First-principles data

We ran r2SCAN, Reuss's bound at 300 K on NiTiTe2 [P-3m1] and found that its bulk modulus (Reuss bound) at 300 K calculated with r²SCAN is 54.1 GPa.

When a hexagonal ordered MoGe0.5Si0.5(10-10) slab [P-6m2, No. 187] is calculated with DFT-r2SCAN, the surface energy per unit area is 2.27 J m-2.

When a monoclinic ordered Cs2Te1.5S1.5(1 0 0) slab [P21, No. 4] is calculated with r2SCAN+rVV10, the surface energy per unit area is 0.31 J m-2.

We ran DFT-r2SCAN on a tetragonal CoCu2Ga2(1 0 3) slab [I4/mmm, No. 139] and found that its surface energy per unit area is 1.46 J m-2.

When Ni4VO4(PO4)F2 [P21/c] is calculated with r2SCAN+U, the B0 is 129 GPa.

We ran r2SCAN+rVV10 on orthorhombic CuCdPt2O6 [Cmmm, No. 65] and found that its magnetization M is 0.00 μ_B/atom.

When monoclinic Mg4Ti2Ta3N9 [C2/m, No. 12] is calculated with DFT-r2SCAN, the calculated energy gap is 0.00 eV.

We ran DFT-r2SCAN on an orthorhombic ordered GaSb0.5As0.5(1 2 0) slab [Pmn21, No. 31] and found that its IP is 4.90 eV.

When a monoclinic Bi3S4Cl(1 0 0) slab [P21/m, No. 11] is calculated with DFT-r2SCAN, the surface energy per unit area is 0.13 J m-2.

When monoclinic TeSeO4 [Cc, No. 9] (gap: HSE06, wavelength: 589, thickness: 500) is calculated with r2SCAN+rVV10 with independent particles and HSE06's gap, the difference in optical absorption threshold between polarizations is 0.03 eV, the α at λ = 589 nm is 0.00 per μm, the photovoltaic efficiency limit for an absorber thickness of 500 nm is 0.0 %, the independent-particle electronic dielectric constant is 4.39 and the Abbe number is 21.0.

When orthorhombic PoO(SeO3) [Pmc21, No. 26] is calculated with r2SCAN+rVV10, the formation enthalpy is -0.93 eV/atom.

We ran r2SCAN+rVV10 on rhombohedral Ge2Te3 [R-3, No. 148] and found that its exfoliation energy per unit area is 15.9 meV/Å².